First-principles data

1. In3As2Sb in Imm2, no. 44: PET-OMat-S (machine-learned potential) elastic Debye temperature 212.7 K
2. bcc Fe: DFT (PBE) elastic Debye temperature 480.8 K [measured: Debye temperature 453 K (calorimetric, heat capacity Debye fit)]
3. CdHgBe2S4 in P3m1: r2SCAN meta-GGA elastic Debye temperature 299.9 K
4. Y2ScAlN4 in P2/m: RPBE elastic Debye temperature 646.1 K